DFT results

H₃C-SiH₃ bond activation by insertion of SiHCl by CCSD(T) at the basis limit -> ΔE‡ for insertion 76.06 kJ/mol, ΔE_rxn -191.36 kJ/mol, triplet energy of the inserting species relative to its singlet 148.18 kJ/mol
H₃C-SiH₃ bond activation by insertion of GeCl₂ by CCSD(T) at the basis limit -> ΔE‡ for insertion 165.00 kJ/mol, ΔE_rxn -56.16 kJ/mol, triplet energy of the inserting species relative to its singlet 273.47 kJ/mol
H₃Si-GeH₃ bond activation by insertion of B(OH) by CCSD(T) at the basis limit -> ΔE‡ for insertion 65.11 kJ/mol, ΔE_rxn -166.75 kJ/mol, triplet energy of the inserting species relative to its singlet 299.75 kJ/mol
insertion reaction of GaH with the H₃Si-Cl bond by CCSD(T) at the basis limit -> ΔE‡ for insertion 49.70 kJ/mol, ΔE_rxn -110.02 kJ/mol
FH₂Si-NH₂ bond activation by insertion of GeHF by CCSD(T) at the basis limit -> ΔE‡ for insertion 42.58 kJ/mol, ΔE_rxn -43.90 kJ/mol
H₃Si-SiH₃ bond activation by insertion of GaBr by CCSD(T) at the basis limit -> ΔE‡ for insertion 177.57 kJ/mol, ΔE_rxn -18.86 kJ/mol, triplet energy of the inserting species relative to its singlet 336.07 kJ/mol
H₃Si-GeH₃ bond activation by insertion of GeH₂ by CCSD(T) at the basis limit -> ΔE‡ for insertion 11.43 kJ/mol, ΔE_rxn -182.35 kJ/mol, triplet energy of the inserting species relative to its singlet 112.28 kJ/mol
H₃Si-SiH₂Cl bond activation by insertion of SiHCl by CCSD(T) at the basis limit -> ΔE‡ for insertion 11.13 kJ/mol, ΔE_rxn -187.94 kJ/mol, triplet energy of the inserting species relative to its singlet 148.18 kJ/mol
H₃C-SiH₃ bond activation by insertion of BCl by CCSD(T) at the basis limit -> ΔE‡ for insertion 99.85 kJ/mol, ΔE_rxn -241.53 kJ/mol, triplet energy of the inserting species relative to its singlet 247.59 kJ/mol
H₃Si-GeH₃ bond activation by insertion of SiF(OH) by CCSD(T) at the basis limit -> ΔE‡ for insertion 113.58 kJ/mol, ΔE_rxn -111.60 kJ/mol, triplet energy of the inserting species relative to its singlet 298.30 kJ/mol
the insertion of GeH(OH) into H3Si-SiH3 by CCSD(T) at the basis limit -> ΔE‡ for insertion 53.44 kJ/mol, ΔE_rxn -108.08 kJ/mol
H₃Si-GeH₃ bond activation by insertion of AlCl by MP2 (PySCF, basis: jun-cc-pV(Q+d)Z) -> ΔE‡ for insertion 108.94 kJ/mol
H₃Si-GeH₃ bond activation by insertion of Al(SH) by CCSD(T) at the basis limit -> ΔE‡ for insertion 91.33 kJ/mol, ΔE_rxn -104.37 kJ/mol, triplet energy of the inserting species relative to its singlet 232.27 kJ/mol
H₃Ge-NH₂ bond activation by insertion of GeH₂ by CCSD(T) at the basis limit -> ΔE‡ for insertion -7.59 kJ/mol, ΔE_rxn -175.28 kJ/mol
H₃CH₂Si-NH₂ bond activation by insertion of BF by CCSD(T) at the basis limit -> ΔE‡ for insertion 24.42 kJ/mol, ΔE_rxn -245.20 kJ/mol
H₃Si-SiH₃ bond activation by insertion of BCl by CCSD(T) at the basis limit -> ΔE‡ for insertion 63.53 kJ/mol, ΔE_rxn -210.72 kJ/mol, triplet energy of the inserting species relative to its singlet 247.59 kJ/mol